Calculated properties

Ga2 Mn1 O8 Sb1 in Cmmm (10 GPa) was studied in PBEsol+DMFT, where its largest screened d-shell local moment in the paramagnetic phase equals 2.226 μ_B, its largest instantaneous d-electron local moment equals 2.637 μ_B and its quasiparticle mass enhancement 1/Z equals 1.949.
Pt2FeCo in Imm2 was studied in PBEsol+DMFT, where its largest screened d-shell local moment in the paramagnetic phase equals 2.632 μ_B and its largest instantaneous d-electron local moment equals 2.838 μ_B.
Within PBEsol+DMFT, NiSiP2 in P-4m2 (-0.5% biaxial strain in the (001) plane) is found to have a largest screened d-shell local moment in the paramagnetic phase of 0.078 μ_B, a largest instantaneous d-electron local moment of 1.017 μ_B and a quasiparticle mass enhancement 1/Z of 1.227.
Within PBEsol+DMFT, Al2 Cu4 Nb1 Ti1 in P4/mmm (biaxially strained by +1% in the (001) plane) is found to have a largest screened d-shell local moment in the paramagnetic phase of 0.479 μ_B, a largest instantaneous d-electron local moment of 1.768 μ_B and a quasiparticle mass enhancement 1/Z of 1.313.
Within PBEsol+DMFT, Mg2 Sc2 Ti1 in I4/mmm (+1.5% [001]/[110] shear strain) is found to have a largest screened d-shell local moment in the paramagnetic phase of 0.247 μ_B, a largest instantaneous d-electron local moment of 1.708 μ_B and a quasiparticle mass enhancement 1/Z of 1.106.
Within PBEsol+DMFT, perovskite-type Mn4C (+3.6% uniaxial strain parallel to [001]) is found to have a largest screened d-shell local moment in the paramagnetic phase of 2.922 μ_B and a largest instantaneous d-electron local moment of 3.331 μ_B.
Within PBEsol+DMFT, MgCrMn2B4 in Pmmm is found to have a largest screened d-shell local moment in the paramagnetic phase of 0.446 μ_B, a largest instantaneous d-electron local moment of 1.924 μ_B and a quasiparticle mass enhancement 1/Z of 1.450.
Nb6 Ta1 Zr1 in Amm2 was studied in PBEsol+DMFT, where its largest screened d-shell local moment in the paramagnetic phase equals 0.162 μ_B, its largest instantaneous d-electron local moment equals 1.755 μ_B and its quasiparticle mass enhancement 1/Z equals 1.098.
Within PBEsol+DMFT, Co4 Hf1 Sc3 in Pmmm is found to have a largest screened d-shell local moment in the paramagnetic phase of 0.272 μ_B, a largest instantaneous d-electron local moment of 1.426 μ_B and a quasiparticle mass enhancement 1/Z of 1.513.
Al1 Ca2 O6 Rh1 in C2/m was studied in PBEsol+DMFT, where its largest screened d-shell local moment in the paramagnetic phase equals 0.952 μ_B, its largest instantaneous d-electron local moment equals 1.674 μ_B and its quasiparticle mass enhancement 1/Z equals 1.864.
Within PBEsol+DMFT, Mo3 S4 Se2 Te2 W1 in P3m1 (P3m1-ordered, unlike-pair fraction 8%) is found to have a largest screened d-shell local moment in the paramagnetic phase of 0.058 μ_B, a largest instantaneous d-electron local moment of 1.761 μ_B and a quasiparticle mass enhancement 1/Z of 1.085.
Within PBEsol+DMFT, Fe1 Pt1 Ta3 in Cmme is found to have a largest screened d-shell local moment in the paramagnetic phase of 1.676 μ_B and a largest instantaneous d-electron local moment of 2.282 μ_B.
Cl6 Fe1 K1 La1 in P312 was studied in PBEsol+DMFT, where its largest screened d-shell local moment in the paramagnetic phase equals 3.878 μ_B and its largest instantaneous d-electron local moment equals 3.894 μ_B.
L12 TiAl3 in Pm-3m was studied in PBEsol+DMFT, where its largest screened d-shell local moment in the paramagnetic phase equals 0.188 μ_B, its largest instantaneous d-electron local moment equals 1.657 μ_B and its quasiparticle mass enhancement 1/Z equals 1.135.
Fe2 Ir4 Pt3 in C2/m (lattice fixed to that of Fe2Ir4Ni3) was studied in PBEsol+DMFT, where its largest screened d-shell local moment in the paramagnetic phase equals 1.218 μ_B, its largest instantaneous d-electron local moment equals 2.091 μ_B and its quasiparticle mass enhancement 1/Z equals 1.874.
Within PBEsol+DMFT, Bi1 Rh1 Se1 in P213 (3 GPa) is found to have a largest screened d-shell local moment in the paramagnetic phase of 0.031 μ_B and a largest instantaneous d-electron local moment of 1.162 μ_B.
B1 Fe5 Ge2 in I4/mcm (lattice fixed to that of Fe5BSi2) was studied in PBEsol+DMFT, where its largest screened d-shell local moment in the paramagnetic phase equals 1.099 μ_B, its largest instantaneous d-electron local moment equals 1.980 μ_B and its quasiparticle mass enhancement 1/Z equals 2.252.
wolframite-type NiMoO4 in P2/c (-0.8% uniaxial strain along [010]) was studied in PBEsol+DMFT, where its largest screened d-shell local moment in the paramagnetic phase equals 1.836 μ_B and its largest instantaneous d-electron local moment equals 1.886 μ_B.
Within PBEsol+DMFT, Co1 Ga1 Ru1 Ta1 in F-43m is found to have a largest screened d-shell local moment in the paramagnetic phase of 0.549 μ_B, a largest instantaneous d-electron local moment of 1.483 μ_B and a quasiparticle mass enhancement 1/Z of 1.722.
Hf2V2CN3 in Cmmm was studied in PBEsol+DMFT, where its largest screened d-shell local moment in the paramagnetic phase equals 0.569 μ_B, its largest instantaneous d-electron local moment equals 1.844 μ_B and its quasiparticle mass enhancement 1/Z equals 1.691.
MgLa2CrO6 in R-3 was studied in PBEsol+DMFT, where its largest screened d-shell local moment in the paramagnetic phase equals 1.943 μ_B and its largest instantaneous d-electron local moment equals 2.285 μ_B.
N8 Ti3 Y5 in R-3m (+1.6% [1-100] uniaxial strain, lateral dimensions fixed) was studied in PBEsol+DMFT, where its largest screened d-shell local moment in the paramagnetic phase equals 0.085 μ_B, its largest instantaneous d-electron local moment equals 1.366 μ_B and its quasiparticle mass enhancement 1/Z equals 1.134.
CaNi3Si2 in P6/mmm (-1% biaxial strain in the (10-10) plane) was studied in PBEsol+DMFT, where its largest screened d-shell local moment in the paramagnetic phase equals 0.055 μ_B, its largest instantaneous d-electron local moment equals 0.953 μ_B and its quasiparticle mass enhancement 1/Z equals 1.139.
Within PBEsol+DMFT, VRh in P4/mmm (at 12 GPa) is found to have a largest screened d-shell local moment in the paramagnetic phase of 0.329 μ_B, a largest instantaneous d-electron local moment of 1.894 μ_B and a quasiparticle mass enhancement 1/Z of 1.326.